Calculated properties

Q³ α-cristobalite SiO2(101) surface (4.9 SiOH nm⁻²), band of the wag of NH2 bonded to Hf (mixed with the Hf-N stretch of NH2 bonded to Hf; one mode per cell) at the reacting site after the step O-HfCl3* + NH3 → O-HfCl2(NH2)* + HCl (earlier: HfCl4 binds at O-H and loses Cl as HCl), 1.6 nm² per periodic cell
functional: rev-vdW-DF2
remark: such values missed their lab check in r2SCAN+rVV10; the product may have lower forms; less sure, as it couples to atoms that were held
harmonic wavenumber: 520 cm-1

Si(001)-(2×1) surface terminated with hydrogen except at the reaction site, band of the umbrella of SiH3 bonded to Ge (mixed with the umbrella of SiH3 bonded to Si; one mode per cell) at the reacting site after the step Si2H6(g) → SiH3* + SiH3* (at neighbouring atoms of two dimers in one row (bare Si and bare Ge)), 2.4 nm² per periodic cell
functional: DFT-PBEsol
remark: the product may have lower forms
harmonic wavenumber: 793 cm-1

β-phase Si3N4 (0001) surface with areal densities of 6.0 NH2/nm² and 6.0 NH/nm², band of the rock of CH3 bonded to N (mixed with the rock of CH3 bonded to C; the higher in wavenumber of 2 such; 3 modes per cell) at the reacting site after the step N-H* + Hf(NEtMe)4 → N-Hf(NEtMe)3* + HNEtMe, 1.5 nm² per periodic cell
functional: r2SCAN+rVV10
remark: such values missed their lab check in r2SCAN+rVV10; the product may have lower forms
harmonic wavenumber (intensity-weighted mean): 1230 cm-1

OH-covered monoclinic HfO2(-111) (2.3 terminal OH nm⁻², 2.3 bridging OH nm⁻²), band of the skeletal bend at C bonded to two C and N (mixed with the Hf-N stretch of NH bonded to C and Hf; skeletal bend at Hf bonded to N and six O; the 4th highest in wavenumber of 4 such; one mode per cell) at the reacting site after the step OH* + aniline → NHPh* + H2O, 1.3 nm² per periodic cell
functional: DFT-PBEsol
remark: such values missed their lab check in r2SCAN+rVV10; the product may have lower forms; less sure, as it couples to atoms that were held
harmonic wavenumber: 331 cm-1